First-principles data

Crystal, Case, Theory, Remark, Electric quadrupole interaction constant C_Q(⁶⁷Zn) [MHz], Electric field gradient asymmetry parameter
a-InGaZnO₄ cooled at a rate of 270 × 10¹² K/s, "Zn atom (bonded to 4 O at 1.87 to 2.14 Å), non-defective cell, melt-quench realization 5", DFT-r2SCAN, such values missed their lab check; a learned potential made the glass, 30.2, 0.77